Formula; System; Theory; Remark; Result
gaseous ReCl4; name: rhenium tetrachloride; ωB97X-D3(BJ); -; "zero-point energy 0.132 eV; lowest harmonic wavenumber 55 cm-1; highest harmonic wavenumber 432 cm-1"
gaseous Ga(C5Me5)Me⁻; singlet, rearranged, anion of: methyl(pentamethylcyclopentadienyl)gallium; ωB97X-D3(BJ); -; zero-point energy 6.921 eV
gaseous BH2Et⁺; doublet, cation of: ethylborane; ωB97X-D3(BJ); -; zero-point energy 2.261 eV
gaseous GeFCl; name: chlorofluorogermylene; ωB97X-D3(BJ); -; zero-point energy 0.081 eV
gaseous HfF4(NCMe)⁺; doublet, rearranged, cation of: (acetonitrile)tetrafluorohafnium; ωB97X-D3(BJ); -; zero-point energy 1.529 eV
gaseous InH2(NMe2)⁺; doublet, cation of: (dimethylamido)dihydridoindium; ωB97X-D3(BJ); -; zero-point energy 2.529 eV
gaseous Li(O2CH)⁺; doublet, rearranged, cation of: (formato)lithium; ωB97X-D3(BJ); -; "zero-point energy 0.588 eV; lowest harmonic wavenumber 92 cm-1; highest harmonic wavenumber 2979 cm-1"
gaseous Sn(NMe2)3⁺; singlet, cation of: tris(dimethylamido)tin; ωB97X-D3(BJ); -; zero-point energy 6.762 eV
gaseous BCl3(PMe3)⁺; doublet, in loosely held pieces, cation of: trichloro(trimethylphosphine)boron; ωB97X-D3(BJ); -; zero-point energy 3.311 eV
gaseous RhOI2⁻; triplet, anion of: diiodooxorhodium; ωB97X-D3(BJ); -; zero-point energy 0.099 eV
gaseous InMe2(AsH3); name: (arsine)dimethylindium; ωB97X-D3(BJ); -; zero-point energy 2.565 eV
gaseous HNEt2⁺; doublet, cation of: diethylamine; ωB97X-D3(BJ); -; zero-point energy 4.032 eV
gaseous TiCl3(NSi2H6)⁺; doublet, cation of: trichloro(disilylamido)titanium; ωB97X-D3(BJ); the ion is at best metastable; zero-point energy 1.651 eV
gaseous GeH2(NCMe)⁺; doublet, cation of: (acetonitrile)dihydridogermanium; ωB97X-D3(BJ); -; zero-point energy 1.687 eV
gaseous CaH2⁻; doublet, anion of: calcium dihydride; ωB97X-D3(BJ); -; zero-point energy 0.164 eV
gaseous AuCl2; name: gold dichloride; ωB97X-D3(BJ); -; zero-point energy 0.057 eV
gaseous ScCl3⁺; doublet, cation of: scandium trichloride; ωB97X-D3(BJ); -; zero-point energy 0.100 eV
gaseous OsCp2⁺; doublet, cation of: bis(cyclopentadienyl)osmium; ωB97X-D3(BJ); -; zero-point energy 4.672 eV
gaseous GeH3(NCO)⁻; doublet, anion of: (isocyanato)germane; ωB97X-D3(BJ); -; "zero-point energy 0.890 eV; lowest harmonic wavenumber 60 cm-1; highest harmonic wavenumber 2240 cm-1"
gaseous SnCl2(OMe)⁺; singlet, cation of: dichloro(methoxo)tin; ωB97X-D3(BJ); -; "zero-point energy 1.216 eV; lowest harmonic wavenumber 63 cm-1; highest harmonic wavenumber 3199 cm-1"
gaseous SiF2(NiPr2)⁻; singlet, anion of: (diisopropylamido)difluorosilicon; ωB97X-D3(BJ); -; zero-point energy 5.450 eV
gaseous CHBr3; name: tribromomethane; ωB97X-D3(BJ); -; "zero-point energy 0.508 eV; lowest harmonic wavenumber 158 cm-1; highest harmonic wavenumber 3221 cm-1"
gaseous AlCl2(NSi2H6); name: dichloro(disilylamido)aluminium; ωB97X-D3(BJ); -; zero-point energy 1.679 eV
gaseous AlBr3(CO)⁺; doublet, cation of: tribromo(carbonyl)aluminium; ωB97X-D3(BJ); -; "zero-point energy 0.308 eV; lowest harmonic wavenumber 51 cm-1; highest harmonic wavenumber 2372 cm-1"